{"compound": "GeTiTe3", "system": "P substituting for Te in a sheet, 1 in 24", "method": "DFT (PBEsol)", "remark": "doubtful: a missing or small moment may come from starting with too little spin, or none", "ΔE_sub [eV]": 0.2}
{"compound": "PdBaCl₄", "space_group": "#60", "system": "(010) surface plane, film thickness 18.6 Å", "method": "r2SCAN+D3(BJ)", "ionisation energy [eV]": 5.8}
{"compound": "ZnPt₆La₂", "space_group": "#164", "system": "(0001) surface plane, film thickness 18.2 Å", "method": "hybrid DFT (HSE06)", "calculated band gap [eV]": 0.0}
{"compound": "Cd₂KCsP₂", "space_group": "#164", "system": "(11-20) surface plane, film thickness 6.6 Å", "method": "PET-MAD-S 1.6 (machine-learned potential)", "surface formation energy [J/m^2]": 0.5}
{"compound": "GaPt₂Mg₄Ge", "space_group": "#187", "system": "(11-20) surface plane, film thickness 4.4 Å", "method": "SevenNet-0 (machine-learned potential)", "surface formation energy [J/m^2]": 0.8}
{"compound": "MnCrV₂", "space_group": "#123", "system": "Mo_Mn center, substituted fraction x = 1/8", "method": "DFT (PBEsol)", "ΔE_sub [eV]": 0.8}
{"compound": "TaNb2VN4", "space_group": "P-6m2", "system": "(11-20) surface, 4.3 Å film", "method": "EV93", "work function Φ [eV]": 3.4}
{"compound": "AlAuTi", "space_group": "#107", "system": "(110) surface plane, film thickness 10.4 Å", "method": "r2SCAN+rVV10", "remark": "doubtful: it includes the strain energy of another functional's geometry", "surface formation energy [J/m^2]": 1.8}
{"compound": "AlIn₃N₄", "space_group": "#6", "system": "V_Al⁰ center (site 1 of 2), 32-atom host supercell", "method": "hybrid DFT (HSE06)", "average outward displacement of the defect's nearest neighbors [angstrom]": 0.371, "maximum atomic displacement in the host lattice [angstrom]": 0.433}
{"compound": "Li2CaGe", "space_group": "Fm-3m", "system": "Cd substituting for Li, 1 in 32", "method": "MS1", "remark": "doubtful: it includes the strain energy of another functional's geometry", "ΔE_sub [eV]": 1.1}
{"compound": "HfY₅N₆", "space_group": "#12", "system": "V_Y⁰ center (site 3 of 3), 36 atoms per supercell, pure elements as reference", "method": "OFR2", "remark": "doubtful: it includes the strain energy of another functional's geometry", "formation enthalpy [eV]": 5.4}
{"compound": "Al₂ZnSc₃", "space_group": "#123", "method": "N12", "remark": "doubtful: it includes the strain energy of another functional's geometry", "formation energy [eV/atom]": -0.4}
{"compound": "Pd₂Pt₉Sb", "space_group": "#123", "system": "V_Pt⁰ center (site 2 of 4), 24 atoms per supercell, pure elements as reference", "method": "hybrid DFT (HSE06)", "remark": "doubtful: it includes the strain energy of another functional's geometry", "formation enthalpy [eV]": 1.0}
{"compound": "β-AlPt", "method": "DFT-LDA", "V/N [Å^3/atom]": 14}
{"compound": "Sn₂RbCl₅", "space_group": "#69", "method": "DFT-LDA", "calculated widest gap in the density of states around E_F [eV]": 2.760, "calculated electronic gap between occupied and empty levels [eV]": 2.760}
{"compound": "InScFr₂Cl₆", "space_group": "#225", "system": "(110) surface plane, film thickness 11.6 Å", "method": "DFT (PBEsol)", "surface formation energy [J/m^2]": 0.1}